crystal & system & theory & result \\
\hline
the gas-phase addition MoO2I2 + Si2H6 → MoO(SiH3O)(SiH3)I2 & - & ωB97X-D3(BJ) & Hirshfeld charge on the Mo in the first reactant 0.75 e; Si-Si distance (reacting bond in the second reactant) 2.33 Å; Si-Si Mayer bond order (reacting bond in the second reactant) 0.95; Hirshfeld charge on the Si at the reaction site in the second reactant 0.2 e \\
gas-phase oxidative addition MoCp2 + SiH4 → MoH(SiH3)Cp2 & - & ωB97X-D3(BJ) & Hirshfeld charge on the Mo in the first reactant 0.36 e; Si-H distance (reacting bond in the second reactant) 1.48 Å; Si-H Mayer bond order (reacting bond in the second reactant) 0.96; Hirshfeld charge on the Si in the second reactant 0.29 e \\
gas-phase reaction Mo(CO)5 + Si(OH)2(OSiH3)2 → MoH(OSi(OH)(OSiH3)2)(CO)5 & second reactant: a molecular model of a geminal silanol; surface modeled: silica & ωB97X-D3(BJ) & Hirshfeld charge on the Mo in the first reactant 0.27 e; H-O distance (reacting bond in the second reactant) 0.96 Å; H-O Mayer bond order (reacting bond in the second reactant) 0.93 \\
gas-phase oxidative addition of NH3 to MoCl4 to form MoH(NH2)Cl4 & - & ωB97X-D3(BJ) & Hirshfeld charge on the Mo in the first reactant 0.61 e; N-H distance (reacting bond in the second reactant) 1.01 Å; N-H Mayer bond order (reacting bond in the second reactant) 1.00; Hirshfeld charge on the N in the second reactant -0.33 e \\
gas-phase reaction MoCp2 + HOSiH2OSiH2OH → MoH(OSiH2OSiH2OH)Cp2 & second reactant: a molecular model of a pair of neighbouring silanols; surface modeled: silica & ωB97X-D3(BJ) & Hirshfeld charge on the Mo in the first reactant 0.36 e; H-O distance (reacting bond in the second reactant) 0.97 Å; H-O Mayer bond order (reacting bond in the second reactant) 0.93 \\
gas-phase reaction MoCp2 + Si(NH2)4 → MoH(NHSi(NH2)3)Cp2 & second reactant: a molecular model of an amino group; surface modeled: silicon nitride & ωB97X-D3(BJ) & Hirshfeld charge on the Mo in the first reactant 0.36 e; H-N distance (reacting bond in the second reactant) 1.01 Å; H-N Mayer bond order (reacting bond in the second reactant) 0.95 \\
gas-phase reaction MoOF4 + Si(CH3)(OSiH3)3 → Mo(OSi(OSiH3)3)(CH3)F4 & second reactant: a molecular model of a methyl; surface modeled: a low-k organosilicate & ωB97X-D3(BJ) & Hirshfeld charge on the Mo in the first reactant 1.13 e; Si-C distance (reacting bond in the second reactant) 1.84 Å; Si-C Mayer bond order (reacting bond in the second reactant) 1.22; Hirshfeld charge on the Si at the reaction site in the second reactant 0.57 e \\
gas-phase addition of H2 to MoO2F2 to form MoH(O)(OH)F2 & - & ωB97X-D3(BJ) & Hirshfeld charge on the Mo in the first reactant 1.10 e; H-H distance (reacting bond in the second reactant) 0.76 Å; H-H Mayer bond order (reacting bond in the second reactant) 1.00 \\
gas-phase addition of H2O to MoO2Cl2 to form MoO(OH)2Cl2 & - & ωB97X-D3(BJ) & Hirshfeld charge on the Mo in the first reactant 0.89 e; H-O distance (reacting bond in the second reactant) 0.96 Å; H-O Mayer bond order (reacting bond in the second reactant) 1.00 \\
gas-phase oxidative addition of H2O to MoCl4 to form MoH(OH)Cl4 & - & ωB97X-D3(BJ) & Hirshfeld charge on the Mo in the first reactant 0.61 e; O-H distance (reacting bond in the second reactant) 0.96 Å; O-H Mayer bond order (reacting bond in the second reactant) 1.00; Hirshfeld charge on the O in the second reactant -0.33 e \\
gas-phase oxidative addition of SiH4 to Mo(CO)5 to form MoH(SiH3)(CO)5 & - & ωB97X-D3(BJ) & Hirshfeld charge on the Mo in the first reactant 0.27 e; Si-H distance (reacting bond in the second reactant) 1.48 Å; Si-H Mayer bond order (reacting bond in the second reactant) 0.96; Hirshfeld charge on the Si in the second reactant 0.29 e \\
gas-phase reaction MoOCl4 + SiF(OH)(OSiH3)2 → Mo(OSiF(OSiH3)2)(OH)Cl4 & second reactant: a molecular model of a silanol beside a fluoride; surface modeled: silica & ωB97X-D3(BJ) & Hirshfeld charge on the Mo in the first reactant 0.82 e; H-O distance (reacting bond in the second reactant) 0.96 Å; H-O Mayer bond order (reacting bond in the second reactant) 0.93 \\
gas-phase addition of SiH4 to MoO2F2 to form Mo(SiH3O)(OH)F2 & - & ωB97X-D3(BJ) & Hirshfeld charge on the Mo in the first reactant 1.10 e; H-Si distance (reacting bond in the second reactant) 1.48 Å; H-Si Mayer bond order (reacting bond in the second reactant) 0.96 \\
gas-phase addition of SiH4 to MoO2Br2 to form Mo(SiH3O)(OH)Br2 & - & ωB97X-D3(BJ) & Hirshfeld charge on the Mo in the first reactant 0.83 e; H-Si distance (reacting bond in the second reactant) 1.48 Å; H-Si Mayer bond order (reacting bond in the second reactant) 0.96 \\
gas-phase reaction Mo(cyclo[CH2CHCHCHCHCHCH])(CO)2 + Si(OH)(NH2)3 → MoH(cyclo[CH2CHCHCHCHCHCH])(OSi(NH2)3)(CO)2 & second reactant: a molecular model of a silanol on nitride; surface modeled: silicon nitride & ωB97X-D3(BJ) & Hirshfeld charge on the Mo in the first reactant 0.37 e; H-O distance (reacting bond in the second reactant) 0.96 Å; H-O Mayer bond order (reacting bond in the second reactant) 0.94 \\
gas-phase oxidative addition of H2 to MoCl4 to form MoH2Cl4 & - & ωB97X-D3(BJ) & Hirshfeld charge on the Mo in the first reactant 0.61 e; H-H distance (reacting bond in the second reactant) 0.76 Å; H-H Mayer bond order (reacting bond in the second reactant) 1.00 \\
gas-phase oxidative addition of Si2H6 to MoCl4 to form Mo(SiH3)2Cl4 & - & ωB97X-D3(BJ) & Hirshfeld charge on the Mo in the first reactant 0.61 e; Si-Si distance (reacting bond in the second reactant) 2.33 Å; Si-Si Mayer bond order (reacting bond in the second reactant) 0.95; Hirshfeld charge on the Si at the reaction site in the second reactant 0.2 e \\
gas-phase reaction MoO2Br2 + Si(OH)(CH3)(OSiH3)2 → MoO(OSi(CH3)(OSiH3)2)(OH)Br2 & second reactant: a molecular model of a silanol beside a methyl; surface modeled: a low-k organosilicate & ωB97X-D3(BJ) & Hirshfeld charge on the Mo in the first reactant 0.83 e; H-O distance (reacting bond in the second reactant) 0.96 Å; H-O Mayer bond order (reacting bond in the second reactant) 0.93 \\
gas-phase addition of NH3 to MoO2I2 to form Mo(NH2O)(OH)I2 & - & ωB97X-D3(BJ) & Hirshfeld charge on the Mo in the first reactant 0.75 e; H-N distance (reacting bond in the second reactant) 1.01 Å; H-N Mayer bond order (reacting bond in the second reactant) 1.00 \\
gas-phase reaction Mo(MeCp)(CO)(NO) + Si(OH)2(OSiH3)2 → MoH(OSi(OH)(OSiH3)2)(MeCp)(CO)(NO) & second reactant: a molecular model of a geminal silanol; surface modeled: silica & ωB97X-D3(BJ) & Hirshfeld charge on the Mo in the first reactant 0.43 e; H-O distance (reacting bond in the second reactant) 0.96 Å; H-O Mayer bond order (reacting bond in the second reactant) 0.93 \\
gas-phase addition of NH3 to MoO2Br2 to form Mo(NH2O)(OH)Br2 & - & ωB97X-D3(BJ) & Hirshfeld charge on the Mo in the first reactant 0.83 e; H-N distance (reacting bond in the second reactant) 1.01 Å; H-N Mayer bond order (reacting bond in the second reactant) 1.00 \\
the gas-phase reaction MoO2Br2 + SiH(OSiH3)3 → Mo(OSi(OSiH3)3)(OH)Br2 & second reactant: a molecular model of a hydride; surface modeled: silica & ωB97X-D3(BJ) & Hirshfeld charge on the Mo in the first reactant 0.83 e; H-Si distance (reacting bond in the second reactant) 1.47 Å; H-Si Mayer bond order (reacting bond in the second reactant) 0.97 \\
gas-phase oxidative addition Mo(CH2CHCH2)Cp(CO) + Si2H6 → Mo(CH2CHCH2)(SiH3)2Cp(CO) & - & ωB97X-D3(BJ) & Hirshfeld charge on the Mo in the first reactant 0.43 e; Si-Si distance (reacting bond in the second reactant) 2.33 Å; Si-Si Mayer bond order (reacting bond in the second reactant) 0.95; Hirshfeld charge on the Si at the reaction site in the second reactant 0.2 e \\
gas-phase addition of HI to MoO2F2 to form MoO(OH)F2I & - & ωB97X-D3(BJ) & Hirshfeld charge on the Mo in the first reactant 1.10 e; H-I distance (reacting bond in the second reactant) 1.61 Å; H-I Mayer bond order (reacting bond in the second reactant) 0.99 \\
the gas-phase addition MoOCl3 + NH3 → Mo(NH2)(OH)Cl3 & - & ωB97X-D3(BJ) & Hirshfeld charge on the Mo in the first reactant 0.76 e; H-N distance (reacting bond in the second reactant) 1.01 Å; H-N Mayer bond order (reacting bond in the second reactant) 1.00 \\
gas-phase addition of H2 to MoO2Cl2 to form Mo(OH)2Cl2 & - & ωB97X-D3(BJ) & Hirshfeld charge on the Mo in the first reactant 0.89 e; H-H distance (reacting bond in the second reactant) 0.76 Å; H-H Mayer bond order (reacting bond in the second reactant) 1.00 \\